Li2MnSnO4 (space group I-4m2)
functional: r2SCAN+U
crystallographic density D_x: 5.00 g/cc
energy above the convex hull of competing phases: 25 meV atom⁻¹

Th3Si4 (space group Immm)
functional: r2SCAN
crystallographic density D_x: 8.47 g/cc
E_coh: 5.90 eV/atom
N(E_F): 0.59 per eV per atom